First-principles data

Within WC, the (100) surface of CaAuAl [P4/nmm] (19.3 Å film) is found to have a density of electronic states g(E) within roughly 0.2 eV on either side of the Fermi level of 0.516 states/eV per atom.
The (010) facet of AlCuSTe [Cc] (slab thickness = 7.9 Å) was studied in DFT-PBEsol, where its ionisation energy equals 5.26 eV.
Within DFT-PBEsol, the (110) surface of Ti3VFe4 [P4/mmm] (8.2 Å film) is found to have a surface energy γ of 2.70 J m⁻².
Within DFT-PBEsol, the (010) facet of AlBInSb3 [Imm2] (slab thickness = 8.3 Å) is found to have a workfunction of 4.46 eV.